- Ga<sub>2</sub>AlSbAs<sub>2</sub> (Cm), under biaxial strain of +2% in the (001) plane, other dimensions fixed: LDA effective mass of electrons 0.03 mₑ